r2SCAN+D3(BJ)-ATM gives LaPdZnGa2 in I-4m2 a density of states N(E) averaged over approximately E<sub>F</sub> ± 0.2 eV of 0.600 states/eV per atom.
HSE06 predicts that Al<sub>3</sub>PdHf<sub>2</sub> in No. 166 has a density of states N(E) averaged over approximately E<sub>F</sub> ± 0.2 eV of 0.507 states/eV per atom.
r2SCAN+rVV10 gives Mg2CoZn2Cu in C2/m a density of states N(E) averaged over approximately E<sub>F</sub> ± 0.2 eV of 0.402 states/eV per atom.
PBEsol predicts that Sc<sub>3</sub>S<sub>2</sub> in No. 166 has a density of states N(E) averaged over approximately E<sub>F</sub> ± 0.2 eV of 0.951 states/eV per atom.
HSE06 gives MoTi in No. 67 a density of states N(E) averaged over approximately E<sub>F</sub> ± 0.2 eV of 0.889 states/eV per atom and a Fermi-surface average of v<sub>F</sub> of 4.299 10⁵ m/s.
SCAN+rVV10 gives LaNi2Ge2 in I4/mmm a density of states N(E) averaged over approximately E<sub>F</sub> ± 0.2 eV of 0.763 states/eV per atom.
LDA predicts that Cu<sub>3</sub>Ti<sub>2</sub>Hf in No. 164 has a density of states N(E) averaged over approximately E<sub>F</sub> ± 0.2 eV of 1.389 states/eV per atom, a spin polarization near the Fermi level of 3.07 % and a maximum local spin moment of 0.460 μ_B.
r2SCAN gives Rh<sub>3</sub>Zr<sub>2</sub>Y in No. 123 a density of states N(E) averaged over approximately E<sub>F</sub> ± 0.2 eV of 0.767 states/eV per atom.